LiGaH4 [C2221, orthorhombic] by r2SCAN → net magnetization 0.00 Bohr magnetons per atom